DFT results

We ran r2SCAN on MgZr2O5 in Cmcm and found that its electronic permittivity by r2SCAN is 3.73. We ran r2SCAN on tetragonal AgGa5Se8 in P-4, #81 and found that its electronic permittivity by r2SCAN is 7.72. When MgSi2C2 in R-3m is calculated with r2SCAN, the electronic permittivity by r2SCAN is 7.89. We ran r2SCAN on orthorhombic Ca3BiI3 in Pmmm, #47 and found that its electronic permittivity by r2SCAN is 5.19. We ran r2SCAN on Ge3SiO8 in P-421m and found that its electronic permittivity by r2SCAN is 3.80. When rhombohedral YGaSe2 in R-3m, #166 is calculated with r2SCAN, the electronic permittivity by r2SCAN is 8.65. When In8Ga3N11 in P21 is calculated with r2SCAN, the electronic permittivity by r2SCAN is 7.73. When monoclinic Mg11CdZn12O24 in Pm, #6 is calculated with r2SCAN, the electronic permittivity by r2SCAN is 3.48.